Calculations on the (11-20) surface plane of trigonal ordered Cd0.5Hg0.5Se in #156 (8.7-Å-thick slab) with DFT (LDA) yield an electron affinity (EA) of 4.8 eV. Calculations on the (11-20) surface plane of rhombohedral Cd2PCl in #160 (10.8-Å-thick slab) with DFT-r2SCAN yield an electron affinity (EA) of 3.9 eV.